Computed values

Task: estimate the r2SCAN meta-GGA result for thorium orthosilicate (P2₁/c, No. 14) (remark: without LO-TO splitting).
Answer: highest zone-center phonon frequency 989 cm⁻¹

Task: estimate the r2SCAN meta-GGA result for FrY₃F₁₀ (Fm3̄m, No. 225) (remark: without LO-TO splitting).
Answer: highest zone-center phonon frequency 471 cm⁻¹

Q: What does r2SCAN+rVV10 give for Ba₅Bi₂OTe (P4/mmm, No. 123) (remark: has imaginary modes; without LO-TO splitting)?
A: The highest zone-center phonon frequency is 223 cm⁻¹.

Q: What does r2SCAN+rVV10 give for niobium pentabromide (P1̄, No. 2) (remark: without LO-TO splitting)?
A: The highest zone-center phonon frequency is 288 cm⁻¹.

Q: What does r2SCAN meta-GGA give for Sr2ScGaO5 (Ima2) (remark: without LO-TO splitting)?
A: The highest zone-center phonon frequency is 738 cm⁻¹.

Q: What does r2SCAN+rVV10 give for TlIn₅S₆ (P2₁/m, No. 11) (remark: without LO-TO splitting)?
A: The highest zone-center phonon frequency is 330 cm⁻¹.

Task: estimate the r2SCAN+rVV10 result for C₄H₁₀Cl₂FeN₂ (C2/c, No. 15) (remark: without LO-TO splitting).
Answer: highest zone-center phonon frequency 3343 cm⁻¹

Q: What does r2SCAN meta-GGA give for SrHf(PO₄)₂ (C2/m, No. 12) (remark: has imaginary modes; without LO-TO splitting)?
A: The highest zone-center phonon frequency is 1209 cm⁻¹.

Q: What does r2SCAN+rVV10 give for C₆H₄CuN₆O₄ (C2/m, No. 12) (remark: has imaginary modes; without LO-TO splitting)?
A: The highest zone-center phonon frequency is 3276 cm⁻¹.

Task: estimate the r2SCAN meta-GGA result for MgTiIrGa (F4̄3m, No. 216) (remark: without LO-TO splitting).
Answer: highest zone-center phonon frequency 316 cm⁻¹

Q: What does r2SCAN meta-GGA give for K₂BiMoO₄(PO₄) (Ibca, No. 73) (remark: without LO-TO splitting)?
A: The highest zone-center phonon frequency is 1120 cm⁻¹.

Q: What does r2SCAN+rVV10 give for rubidium lead triiodide (Pnma, No. 62) (remark: without LO-TO splitting)?
A: The highest zone-center phonon frequency is 123 cm⁻¹.

Q: What does r2SCAN+U+rVV10 give for Cs₂CuMnCl₆ (P4/nmm, No. 129) (remark: without LO-TO splitting)?
A: The highest zone-center phonon frequency is 305 cm⁻¹.

Q: What does r2SCAN meta-GGA give for Sr₄Al₆O₁₂Se (I4̄3m, No. 217) (remark: without LO-TO splitting)?
A: The highest zone-center phonon frequency is 937 cm⁻¹.

Q: What does r2SCAN meta-GGA give for Ba₃ErRu₂O₉ (P6₃/mmc, No. 194) (remark: without LO-TO splitting)?
A: The highest zone-center phonon frequency is 796 cm⁻¹.

Q: What does r2SCAN+U give for nickel selenate (Cmcm, No. 63) (remark: without LO-TO splitting)?
A: The highest zone-center phonon frequency is 939 cm⁻¹.

Q: What does r2SCAN+rVV10 give for K₄CdBr₆ (R3̄c, No. 167) (remark: without LO-TO splitting)?
A: The highest zone-center phonon frequency is 169 cm⁻¹.

Q: What does r2SCAN meta-GGA give for Ba₂Cu₂PtO₆ (R3̄m, No. 166) (remark: has imaginary modes; without LO-TO splitting)?
A: The highest zone-center phonon frequency is 690 cm⁻¹.

Q: What does r2SCAN+rVV10 give for In₂Se₅ (Cc, No. 9) (remark: without LO-TO splitting)?
A: The highest zone-center phonon frequency is 250 cm⁻¹.

Q: What does r2SCAN meta-GGA give for Ba2ZrW2N6 (R-3m) (remark: has imaginary modes; without LO-TO splitting)?
A: The highest zone-center phonon frequency is 1045 cm⁻¹.

Task: estimate the r2SCAN+U result for Ca₂CrSbO₆ (P2₁/m, No. 11) (remark: without LO-TO splitting).
Answer: highest zone-center phonon frequency 765 cm⁻¹

Q: What does r2SCAN meta-GGA give for barium hexafluorostannate (R3̄, No. 148) (remark: without LO-TO splitting)?
A: The highest zone-center phonon frequency is 575 cm⁻¹.

Task: estimate the r2SCAN+U result for Ba₃FeO₄ (R3̄c, No. 167) (remark: without LO-TO splitting).
Answer: highest zone-center phonon frequency 606 cm⁻¹

Q: What does r2SCAN meta-GGA give for MgCdS₂ (P3m1, No. 156) (remark: without LO-TO splitting)?
A: The highest zone-center phonon frequency is 329 cm⁻¹.

Q: What does r2SCAN+rVV10 give for AgZnInSe₃ (Cm, No. 8) (remark: without LO-TO splitting)?
A: The highest zone-center phonon frequency is 234 cm⁻¹.

Task: estimate the r2SCAN+rVV10 result for Ba2Zn2Bi2O (P63/mmc) (remark: without LO-TO splitting).
Answer: highest zone-center phonon frequency 530 cm⁻¹

Task: estimate the r2SCAN+U result for SrVO(PO₄) (C2/c, No. 15) (remark: without LO-TO splitting).
Answer: highest zone-center phonon frequency 1070 cm⁻¹

Task: estimate the r2SCAN meta-GGA result for Heusler Pd2HfAl (Fm-3m) (remark: without LO-TO splitting).
Answer: highest zone-center phonon frequency 238 cm⁻¹

Task: estimate the r2SCAN+rVV10 result for BaSr₄Te₅ (I4/mmm, No. 139) (remark: without LO-TO splitting).
Answer: highest zone-center phonon frequency 144 cm⁻¹

Task: estimate the r2SCAN meta-GGA result for Ba2Cu3O5 (Cmmm) (remark: without LO-TO splitting).
Answer: highest zone-center phonon frequency 572 cm⁻¹

Task: estimate the r2SCAN meta-GGA result for CsKCeF6 (P-31c) (remark: without LO-TO splitting).
Answer: highest zone-center phonon frequency 501 cm⁻¹

Q: What does r2SCAN+U give for MnNbF₆ (Fm3̄m, No. 225) (remark: has imaginary modes; without LO-TO splitting)?
A: The highest zone-center phonon frequency is 652 cm⁻¹.